First-principles data

With r2SCAN meta-GGA, we obtain for the Ir2Mg3P2 (31-1) surface (space group C2/m, monoclinic) a specific surface energy of 0.72 J m-2. With a photodiode's simulation (drift-diffusion, with HSE06's gap and carriers and r²SCAN's spectrum), we obtain for Ga2GeTe (space group I-42d, tetragonal) a photodiode 3 dB bandwidth of 80.07 GHz, an efficiency-bandwidth product of 64.97 GHz, a saturation photocurrent density of 30645.3 A/cm² and a QE at 940 nm of 81 %. Calculations on CuBa2Si2O7 (space group P-421m, tetragonal) with r²SCAN+U with the gap of HSE06, with independent particles yield a k (film, λ = 365 nm) of 0.00 and a thin-film refractive index (n) at λ = 365 nm of 1.79. With Boltzmann equation in r²SCAN, we obtain for MoSc2O6 (space group P42/mnm, tetragonal) a r2SCAN BTE coherent share of κ_lat at 300 K of 11.56 %, an anisotropy factor κ_lat(max)/κ_lat(min) at T = 300 K from the BTE with the r2SCAN meta-GGA of 1.04, a 300 K lattice thermal conductivity (LTC) in the lowest-κ direction from r2SCAN Boltzmann transport calculations of 6.97 W/mK, a mode-averaged phonon linewidth normalized by frequency at 300 K with the r2SCAN meta-GGA of 3.9 % and an isotropic average of the lattice thermal conductivity at 300 K at the r2SCAN level of 7.05 W/mK. With r2SCAN meta-GGA, we obtain for Mg3Nb6O11 (space group P-3m1) an ε_elec from r2SCAN of 6.80. Calculations on the Cu4Ca3Si4 (013) surface (space group Immm, orthorhombic) with r2SCAN meta-GGA yield an E_vac − EF of 3.35 eV. With a fit to the RPA's screening (on r²SCAN's bands), we obtain for Bi2GeO5 (space group Cmc21, orthorhombic) a reciprocal screening length of 1.33 Å⁻¹. Calculations on the (101) surface of Ca2ZnGe2O7 (space group P-421m) with r2SCAN meta-GGA yield an ionization potential (IP) of 6.17 eV. Calculations on wurtz-stannite HgCu2SiSe4 with HSE06 hybrid DFT yield a magnetic moment per atom of 0.00 μB/atom. With HSE06, with r²SCAN's spin-orbit correction, we obtain for BiAgOTe (space group P4/nmm, tetragonal) a computed band gap energy Eg of the photodiode material of 0.40 eV. With HSE06 hybrid DFT, we obtain for mullite-type Mn2BiO5 a computed direct gap Eg^dir of 2.83 eV. Experimentally, Mn2BiO5 (Pbam) has a band gap of 1.2 eV (approximate value). With strained cells' levels (r²SCAN, without spin-orbit coupling), we obtain for AlHg2AgTe4 (space group I-42m, tetragonal) a hole deformation potential of 2.4 eV. With r2SCAN meta-GGA, we obtain for WLu2O6 (space group P2/c, monoclinic) a largest principal value of the r2SCAN BTE lattice thermal conductivity tensor at 300 K of 5.72 W/mK. With r²SCAN+rVV10, we obtain for NbBi3O8 (space group Pc, monoclinic) a crystal density of 8.38 g/cm^3, an energy relative to competing phases of 14 meV/atom and a crystal binding energy relative to isolated atoms of 4.82 eV atom⁻¹. Calculations on ordered BaHf0.5Ti0.5O3 (space group P4mm, tetragonal) with Meep, on r²SCAN with the gap of HSE06 yield a metalens zone efficiency at 633 nm of 33.6 %. With r2SCAN meta-GGA, we obtain for Ga4CuPt (space group P4/mmm, tetragonal) a volume of 16.7 Å³/atom. Calculations on the IrBa3O6 (001) surface (space group C2/m, monoclinic) with r2SCAN meta-GGA yield a specific surface energy of 0.83 J m-2. Calculations on lithium orthoplumbate (Li4PbO4) (space group Cmcm, orthorhombic) with r2SCAN meta-GGA yield a magnetic moment per atom of 0.00 μB/atom. Calculations on perovskite GaYO3 (space group Pnma, orthorhombic) (gap: HSE06, wavelength: 589, thickness: 500) with an independent-particle absorption spectrum (r²SCAN, shifted to HSE06's gap) yield a computed absorption onset relative to the band gap of 0.05 eV, a RI at 589 nm of 2.00 and an optical anisotropy Δn (589 nm) of 0.031. With r²SCAN+rVV10, we obtain for ordered Ga0.5Al0.5Te (space group P-6m2, hexagonal) a shear modulus of elasticity of 16 GPa and a Young's modulus of 40 GPa. Calculations on zinc-blende indium monoantimonide with r2SCAN meta-GGA yield a luminous transmittance in daylight (200 nm film) of 0.00 %, a plasmonic quality factor −ε1/ε2 at 555 nm of 0.00, a R(555 nm) of 41 % and a reflectance contrast between polarisations at 555 nm of 0 points. With r²SCAN+U+V, we obtain for FeCa2O3Cl (space group P4/nmm, tetragonal) (element: Fe) an average linear-response Hubbard U (r2SCAN) of 5.68 eV and a mean extended Hubbard parameter V for metal–ligand pairs (r2SCAN, linear response) of 1.22 eV. With Meep, on r²SCAN, we obtain for Sn6CoY2 (space group Cmmm, orthorhombic) an extinction ratio of the wire grid at 248 nm of 25.3 dB and a transmission of the wire grid at 248 nm of 50 %. With Boltzmann equation in PET-MAD, on a structure that the potential relaxed and DFT didn't, we obtain for Bi3Sn2Cd2P (space group C2, monoclinic) (temperature: 300) a mean relative phonon linewidth at 300 K (BTE, machine-learning potential) of 1.88 %, a relative coherence contribution to the lattice thermal conductivity at 300 K (BTE, machine-learned potential) of 2.48 %, a 4ph share of the total scattering rate of heat-carrying phonons at 300 K (phonon BTE with an ML potential) of 16.6 % and a phonon mean-free-path at a normalised accumulated thermal conductivity of 0.5 at 300 K (Peierls–Boltzmann equation, ML interatomic potential) of 48.4 nm. With DD-RSH-CAM with spin-orbit coupling, we obtain for GaGeO3 (space group P-31m, trigonal) a computed Eg of 5.58 eV. With r2SCAN meta-GGA, we obtain for Zr7Sr2O16 (space group R-3, rhombohedral) a κph,a (300 K, r2SCAN BTE) of 5.67 W/mK, a b-axis lattice thermal conductivity at 300 K from the Boltzmann transport equation with r2SCAN of 5.67 W/mK, a lattice contribution to the c-axis thermal conductivity at 300 K from Boltzmann transport theory at the r2SCAN level of 6.72 W/mK, a phonon mean free path at 50% cumulative lattice thermal conductivity at 300 K (BTE, r2SCAN) of 38.9 nm, an isotropic average of the lattice thermal conductivity tensor at 300 K without isotopic disorder (phonon Boltzmann equation, r2SCAN meta-GGA) of 6.04 W/mK and a 4ph scattering rate Γ_4ph normalised by the total rate for heat-carrying modes at 300 K (BTE with r2SCAN force constants) of 3.5 %. With r2SCAN meta-GGA, we obtain for Cr4MnZnS8 (space group F-43m, cubic) a TDDFT absorption depth at 30.4 nm of 82.5 nm, a TDDFT absorption depth at 58.4 nm of 11.8 nm, a 30.4 nm reflectivity calculated with time-dependent DFT of 0.18 % and a 58.4 nm reflectivity calculated with time-dependent DFT of 14.7 %. Calculations on Zn4Cu4Ca3 (space group Immm, orthorhombic) (spin-orbit: if heavy) with linear response in r²SCAN yield an electron-phonon mass enhancement parameter λ at the r2SCAN level, after any spin-orbit coupling correction of 0.35. Calculations on the Y2CaO4 (111) surface (space group Fd-3m, cubic) with r2SCAN meta-GGA yield a specific surface energy of 1.55 J m-2. Calculations on Zr2Hf2C3 (space group C2/m, monoclinic) with r2SCAN meta-GGA yield a magnetic moment per atom of 0.00 μB/atom. Calculations on AlPtO4 (space group Cmmm, orthorhombic) with r2SCAN meta-GGA yield a volume of 9.9 Å³/atom. With phonons alone in PBEsol, with the spins held in order, at 300 K, we obtain for AlNi14Si (space group P4/mmm, tetragonal) a phonon-limited electron mean free path at 300 K of 18.9 nm and an intrinsic (phonon-limited) resistivity ρ at 300 K of 8.19 μΩ-cm.